Computed values

Compound	Case	Functional	Remark	Result
amorphous SiO2 film surface with an areal OH density of 4.1/nm²	reaction Ru(tmm)(CO)3 → Ru(tmm)(CO)2* + CO (Ru(tmm)(CO)3 = tricarbonyl(trimethylenemethane)ruthenium) at a full inhibitor layer of 2,2,6,6-tetramethyl-3,5-heptanedione (enol) (bound by Hthd + OH* → C11H19O2* + H2O; 1.4 per nm²), surface cell area 1.45 nm²	optB88-vdW//r²SCAN+rVV10	not checked against measurements; an unconfirmed saddle; one patch of a glass that a learned potential made; the reference layer relaxed to a lower form; the slab has a lower form	TS energy relative to separated reactants 1.44 eV; surface reaction barrier starting from the adsorbed state 2.19 eV; transition-state energy difference between the inhibited and uninhibited surfaces (inhibited − uninhibited, each at its best site) 0.73 eV
amorphous Si3N4 with surface densities of 4.3 NH2 and 4.3 NH per nm²	reaction Mo(CO)6 → Mo(CO)5* + CO at a full inhibitor layer of butanal (bound by butanal → C4H8O*; 0.9 per nm²), surface cell area 1.16 nm²	r²SCAN+rVV10	not checked against measurements; its edge-sharing tetrahedra may be unusually reactive; one patch of a glass that a learned potential made; the slab has a lower form	TS energy relative to separated reactants 0.58 eV; surface reaction barrier starting from the adsorbed state 1.17 eV; transition-state energy difference between the inhibited and uninhibited surfaces (inhibited − uninhibited, each at its best site) 0.04 eV; reaction energy from the separated reactants to the adsorbed products 0.02 eV; net reaction energy with reactants and products at infinite separation 0.17 eV
clean TiN(100) surface	reaction Mo(PhEt)2 → Mo(PhEt)* + PhEt* (Mo(PhEt)2 = bis(ethylbenzene)molybdenum) at a full inhibitor layer of ethanol (bound by EtOH → C2H5O* + ½ H2; 6.7 per nm²), less one molecule per cell,, surface cell area 1.78 nm²	optB88-vdW//r²SCAN+rVV10	not checked against measurements; from a constrained structure, not a true saddle	TS energy relative to separated reactants 2.49 eV; surface reaction barrier starting from the adsorbed state 3.58 eV; transition-state energy difference between the inhibited and uninhibited surfaces (inhibited − uninhibited, each at its best site) 2.66 eV
bare Ru(0001) slab	reaction HfCp(NMe2)3 → C11H22HfN3* + H* (by C-H scission; HfCp(NMe2)3 = (cyclopentadienyl)tris(dimethylamido)hafnium) at a full inhibitor layer of aniline (bound by aniline → C6H6N* + ½ H2; 1.9 per nm²), less one molecule per cell,, surface cell area 1.57 nm²	optB88-vdW//r²SCAN+rVV10	not checked against measurements	TS energy relative to separated reactants -1.28 eV; surface reaction barrier starting from the adsorbed state 0.55 eV; transition-state energy difference between the inhibited and uninhibited surfaces (inhibited − uninhibited, each at its best site) 0.89 eV; reaction energy from the separated reactants to the adsorbed products -2.29 eV
amorphous Al2O3 film surface with an areal OH density of 7.2/nm²	reaction MoOF4 → MoOF3* + F* at a full inhibitor layer of bis(dimethylamino)dimethylsilane (bound by SiMe2(NMe2)2 + H* → SiC4H12N* + C2H7N; 1.8 per nm²), surface cell area 1.11 nm²	HSE06-D3(BJ)//r²SCAN+rVV10	not checked against measurements; one patch of a glass that a learned potential made; the slab has a lower form; the top may be a constrained point on the way into the layer	TS energy relative to separated reactants -0.33 eV; transition-state energy difference between the inhibited and uninhibited surfaces (inhibited − uninhibited, each at its best site) 0.29 eV
bare Cu(111)	reaction Hf(NEtMe)4 → C12H31HfN4* + H* (by C-H scission; Hf(NEtMe)4 = tetrakis(ethylmethylamido)hafnium) at a full inhibitor layer of butylphosphonic acid (bound by BuPO3H2 → PC4H10O3* + ½ H2; 5.4 per nm²), 1.48 nm² cell	optB88-vdW//r²SCAN+rVV10	not checked against measurements; a surface atom is drawn up, over an unknown barrier; from a constrained structure, not a true saddle	TS energy relative to separated reactants 2.81 eV; surface reaction barrier starting from the adsorbed state 3.64 eV; transition-state energy difference between the inhibited and uninhibited surfaces (inhibited − uninhibited, each at its best site) 3.74 eV
bare Mo(110) slab	reaction [C5H14NSi]* + HfCl4 → Cl* + [C5H14NSi]HfCl3* at a full inhibitor layer of (dimethylamino)trimethylsilane (bound by SiMe3(NMe2) → SiC5H14N* + ½ H2; 2.0 per nm²), surface cell area 1.54 nm²	rev-vdW-DF2//r²SCAN+rVV10	not checked against measurements	TS energy relative to separated reactants 0.57 eV; surface reaction barrier starting from the adsorbed state 0.94 eV; reaction energy from the separated reactants to the adsorbed products 0.12 eV
borophosphosilicate glass with three B and two P to 14 Si (modelled as Si28B6P4O75)	reaction P-O + NH3 → P-NH2 + H-O of one molecule with one P-O bond, at one 1.56 Å bond picked as typical, with the attacked P bonded to 4 O, and the leaving O to 1 P and 1 Si at an angle of 151° to the bond	PBE0-D3(BJ) on r²SCAN+rVV10 geometries	barely checked against measurements; the glass is a bond-switching model; probably about 0.2 eV too low, to judge by coupled cluster on molecules; the highest of 2 saddles; the H passes by way of another atom; a higher saddle may lie on the way	transition state energy E_TS (referenced to the free gas and pristine glass) 1.61 eV; ΔE‡ relative to the molecule's lowest minimum beside the bond 1.93 eV
bare W(110) slab	reaction Mo(NtBu)2(NMe2)2 → Mo(NtBu)(NMe2)2* + NtBu* (Mo(NtBu)2(NMe2)2 = bis(tert-butylimido)bis(dimethylamido)molybdenum) at a full inhibitor layer of acetic acid (bound by AcOH → C2H3O2* + ½ H2; 7.4 per nm²), surface cell area 1.48 nm²	rev-vdW-DF2//r²SCAN+rVV10	not checked against measurements; a surface atom is drawn up, over an unknown barrier; from a constrained structure, not a true saddle	TS energy relative to separated reactants 7.80 eV; surface reaction barrier starting from the adsorbed state 8.36 eV; transition-state energy difference between the inhibited and uninhibited surfaces (inhibited − uninhibited, each at its best site) 12.25 eV
amorphous HfO2 film surface with an areal OH density of 6.7/nm²	reaction Hf(NMe2)4 → HfC8H24N4(H)* (in which the surface's O-H bond parts, with what it took from the surface in brackets; Hf(NMe2)4 = tetrakis(dimethylamido)hafnium) at a full inhibitor layer of pyrrole (bound by pyrrole + OH* → C4H4N* + H2O; 3.3 per nm²), less one molecule per cell,, surface cell area 1.19 nm²	r²SCAN+rVV10	not checked against measurements; from a constrained structure, not a true saddle; one patch of a glass that a learned potential made	TS energy relative to separated reactants -1.49 eV; transition-state energy difference between the inhibited and uninhibited surfaces (inhibited − uninhibited, each at its best site) 0.96 eV
7 at.% F-doped silica glass (SiOF) modeled as Si36F8O68	reaction Si-F + NH3 → Si-NH2 + HF of one molecule with one Si-F bond, at one 1.58 Å bond picked for a low transition state, with the attacked Si bonded to F at 1.58, O at 1.60, O at 1.61 and O at 1.62 Å, and the leaving F to Si at 1.58 Å, the 2nd of 2 such	rev-vdW-DF2 on r²SCAN+rVV10 geometries	barely checked against measurements; the glass is a bond-switching model; other bonds change too; probably about 0.2 eV too low, to judge by coupled cluster on molecules; the highest of 2 saddles	transition state energy E_TS (referenced to the free gas and pristine glass) 0.41 eV; ΔE‡ relative to the molecule's lowest minimum beside the bond 0.86 eV
organosilicate glass (SiCOH) with 25% of its bridges as Si-CH2-Si (Si32C16O48H32 model)	reaction Si-O + HCl → Si-Cl + H-O of one molecule with one Si-O bond, one representative site, d(Si–O) = 1.63 Å, ∠Si–O–Si = 140°, attacked Si bound to 3 O + 1 C, leaving O to 2 Si	r²SCAN on r²SCAN+rVV10 geometries	barely checked against measurements; the glass is a bond-switching model; probably about 0.2 eV too low, to judge by coupled cluster on molecules; the attacked bond doesn't fully break	transition state energy E_TS (referenced to the free gas and pristine glass) 1.70 eV; ΔE‡ relative to the molecule's lowest minimum beside the bond 1.81 eV